Simulation summary

According to PET-MAD-S 1.6 (machine-learned potential), the CrSi2-type niobium digermanide(0001) surface (slab thickness = 11.3 Å) has a surface energy per unit area of 1.8 J m-2. According to MS1, a (0001) slab of Cr-Mn compound Cr2Mn (approx. thickness: 12 Å, orientation: {111} (parent cubic basis), substitution: V for outermost Cr) has a N(E) within ~0.2 eV of EF of 0.910 states/eV per atom. According to vdW-DF-C09, the (11-20) facet of RbLuO2 (rubidium lutetium oxide) in #194 (slab thickness = 5.1 Å) has an ionization energy of 2.5 eV. According to HSE12, a (110) film of SrCd2 (about 11 Å thick, with Zn for the outermost Cd) has a theoretical energy gap of 0.0 eV. According to r²SCAN, V substituting for Au in purple plague (AuAl2) in Fm-3m (1 in 8) (remark: doubtful) has a substitutional energy of 3.2 eV. According to MACE-MPA-0 (machine-learned potential), a N-on-S substitution in P1 S2 Zr2 in #166 (on 1 of 14 sublattice sites) (remark: doubtful: it includes the strain energy of another functional's geometry) has a substitutional energy of 1.2 eV. At the vdW-DF-C09 level, a W-on-Mg substitution in orthorhombic magnesium germanium nitride in #33 (on 1 of 8 sublattice sites) shows a net μ_spin per cell of 2 Bohr magnetons. At the r²SCAN+SOC level, the (11-20) facet of VMo2C2 (vanadium molybdenum carbide) in #166 (slab thickness = 8.9 Å) shows an electron work function of 4.1 eV. According to LDA+U, the (110) facet of Pb2Ti3O8 (lead titanium oxide) in #12 (slab thickness = 10.6 Å) has an ionization energy of 5.7 eV. According to WC, a neutral Zr vacancy defect (site 2 of 3) in YZr5N6 (yttrium zirconium nitride) in #12 (simulation box of 36 atoms) has a N(E) within ~0.4 eV of EF of 0.256 states/eV per atom. At the r²SCAN level, the Ti-Ta-W-Co compound Ti8TaWCo6 in #139 shows a density of 8.268 g/cm^3, a mean NN distance of 2.590 Å, a cell length a of 4.271 Å, a c of 24.25 Å, an average nearest-neighbor distance around W (CN = 8) of 2.754 Å and an average nearest-neighbor distance around Ta (CN = 8) of 2.754 Å. At the r²SCAN+D3(BJ) level, ordered GaTe0.5S0.5 in #10 shows a mh* (harmonic average over directions) of 0.301 m_e. According to r²SCAN+SOC, the (100) facet of CaZrP (calcium zirconium phosphide) in #129 (slab thickness = 10.3 Å) has an electron work function of 3.5 eV. According to vdW-DF-cx, a neutral Pt vacancy defect in Fe-Ir-Pt compound FeIr6Pt in #123 (simulation box of 32 atoms) (remark: doubtful) has a net μ_spin per cell of 7.752 Bohr magnetons. According to GGA-PBEsol, the (010) surface of Mg2CdHgSe4 in Cm (8.6 Å film) has a surface energy per unit area of 0.4 J m-2. At the HSE level, the (110) facet of Sc-Au-Ag compound ScAuAg in #107 (slab thickness = 12.4 Å) shows a theoretical energy gap of 0.0 eV. At the DFT-LDA level, ZrSnO4 in C2/c (remark: doubtful: it includes the strain energy of another functional's geometry) shows an E_f of -2.8 eV per atom. At the PET-MAD-S 1.6 (machine-learned potential) level, BaMgBiF (barium magnesium bismuth fluoride) in #129 shows a min. optical phonon freq. at Γ (imag. as negative) of 54.20 1/cm. At the HSE level, the (111) surface of Y6In2N in Fm-3m (16.6 Å film) (remark: doubtful: it includes the strain energy of another functional's geometry) shows a surface energy per unit area of 1.0 J m-2. At the r²SCAN+D3(BJ) level, a neutral Se vacancy defect (next to 1 Ti and 2 Zr) in a sheet of ZrTi2Se6 (zirconium titanium selenide) (relative to the pure elements, supercell of 27 atoms) (remark: doubtful: it includes the strain energy of another functional's geometry) shows a formation enthalpy of 2.6 eV. At the DFT-LDA level, an Ag-on-Mg substitution in Mg-Bi compound Mg4Bi3 in #220 (12.5% Ag substitution) shows a N(E) within ~0.4 eV of EF of 0.513 states/eV per atom. At the BEEF-vdW level, a (100) slab of BaAu4As2 (barium gold arsenide) (approximately 12 Å thick, indexed in the ordered unit cell, with Ag on the outermost Au sites) shows a theoretical energy gap of 0.0 eV. At the MACE-MPA-0 (machine-learned potential) level, the B2 Ga3 N1 P4(11-20) surface in #160 (slab thickness = 6.9 Å) shows a surface energy per unit area of 0.5 J m-2. According to HSE, a Sc-on-Ta substitution in ordered Hf0.5Ti0.5TaGe in #107 (on 1 of 10 sublattice sites) has a substitutional energy of 0.5 eV. According to GGA-PBEsol, the (001) facet of Ta-Pd compound TaPd2 in #139 (slab thickness = 4.2 Å) has an electron work function of 5.1 eV. According to DFT-LDA, ordered ZrAuAl0.25Ga0.75 in #215 has an effective mass of electrons of 0.36 m_e. According to HSE, a neutral I vacancy defect in Au1 Cl2 I1 Rb4 in #10 (relative to the pure elements, supercell of 32 atoms) (remark: doubtful: it includes the strain energy of another functional's geometry) has a formation enthalpy of 3.6 eV. At the r²SCAN+SOC level, the C1 Hf1 Nb1 Sn1(11-20) surface in #186 (slab thickness = 8.1 Å) shows a N(E) within ~0.2 eV of EF of 0.471 states/eV per atom. At the WC level, the (010) facet of Mg2ZnSi (magnesium zinc silicide) in #38 (slab thickness = 9.7 Å) shows an electron work function of 3.8 eV. According to DFT-LDA, a (10-10) slab of Ti6SnSb2 (titanium tin antimonide) (film thickness ~12 Å, plane indexed on the ordered lattice) has an electron work function of 3.7 eV. At the mBJ level, Li2TaBiO6 in R3 shows a theoretical maximum bandgap in the neighbourhood of the Fermi energy of 2.560 eV and a theoretical HOMO-LUMO gap of 2.560 eV. According to GAM, the (001) surface of CoGeO3 in C2/c (7.4 Å film) has a magnetization M of 0.6 μ_B/atom.